Within DFT (PBE), platinum trifluoride (R-3) is found to have an E_f of -1.11 eV per atom.